Task: estimate the PBEsol result for the V-Cr-Fe compound V2CrFe (P4/mmm).
Answer: volume per atom 11.7 Å3/atom

Q: What does PBEsol give for the (010) surface of Ti2TaMo3 (Cmmm) (6.9 Å film)?
A: The mean nearest-neighbour (NN) spacing is 2.674 Å, the slab thickness between the outermost nuclei is 4.707 Å and the minimum distance between any two atoms is 2.646 Å.

Q: What does r2SCAN give for the (11-20) surface of Ge3SSeTe (P3m1) (7.9 Å film)?
A: The calculated bandgap energy is 1.19 eV.

Q: What does MACE-MPA-0 (machine-learned potential) give for YNbO4 (yttrium niobium oxide) (P2_1)?
A: The G_H is 63.27 GPa, the VRH-averaged elastic modulus E is 163.2 GPa, the Poisson's ratio (Hill) is 0.289, the longitudinal sound velocity v_l (polycrystalline) is 6.270 km s⁻¹, the polycrystalline shear wave velocity is 3.414 km s⁻¹ and the Debye temperature derived from elastic moduli is 488.1 K.